scalar-relativistic MP2 run on an isolated pair of neutral H and He atoms, lowest electronic state found, relative to the separate atoms (remark: not checked against measurements) finished: energy relative to the separated atoms at R = 2 Å = 0.096 eV, energy relative to the separated atoms at R = 2.2 Å = 0.048 eV